* monoclinic Cu2 S2 Se2 Si1 Zn1 [C2], Mg_Cu, in the growth that favours it most: r2SCAN with HSE06 band edges formation energy with Fermi level in mid gap 1.10 eV
* anti-K2NiF4-type Ca4Sb2O, Fe_Ca, site 4c at 0 0.5 0, in the growth that favours it most: r2SCAN+rVV10 with HSE06 band edges formation energy with Fermi level in mid gap 1.33 eV